First-principles data

gaseous InCl2(hfac), name: dichloro(hexafluoroacetylacetonato)indium; binary-encounter-Bethe (BEB) theory on Hartree-Fock orbitals with an ωB97M-V threshold (remark: not checked against measurements); kiz (Maxwellian, Te = 2 eV) 1.9e-16 m³/s; kiz (Maxwellian, Te = 3 eV) 2e-15 m³/s; kiz (Maxwellian, Te = 5 eV) 1.7e-14 m³/s; kiz (Maxwellian, Te = 10 eV) 1.1e-13 m³/s
gaseous AlMe(SH), name: methyl(sulfanyl)aluminium; binary-encounter-Bethe (BEB) theory on G0W0 levels//ωB97X-D3(BJ) (remark: not checked against measurements); kiz (Maxwellian, Te = 2 eV) 6.8e-16 m³/s; kiz (Maxwellian, Te = 3 eV) 4.2e-15 m³/s; kiz (Maxwellian, Te = 5 eV) 2.2e-14 m³/s; kiz (Maxwellian, Te = 10 eV) 9.7e-14 m³/s
gaseous AlMe(AsH3), name: (arsine)(methyl)aluminium; binary-encounter-Bethe (BEB) theory on G0W0 levels//ωB97X-D3(BJ) (remark: not checked against measurements); kiz (Maxwellian, Te = 2 eV) 1.3e-15 m³/s; kiz (Maxwellian, Te = 3 eV) 6.8e-15 m³/s; kiz (Maxwellian, Te = 5 eV) 3.1e-14 m³/s; kiz (Maxwellian, Te = 10 eV) 1.2e-13 m³/s
gaseous FeH2(CO), name: carbonyldihydridoiron; binary-encounter-Bethe (BEB) theory on G0W0 levels//ωB97X-D3(BJ) (remark: not checked against measurements; a ground state's spin is unsure); kiz (Maxwellian, Te = 2 eV) 2.7e-16 m³/s; kiz (Maxwellian, Te = 3 eV) 1.9e-15 m³/s; kiz (Maxwellian, Te = 5 eV) 1.1e-14 m³/s; kiz (Maxwellian, Te = 10 eV) 5.3e-14 m³/s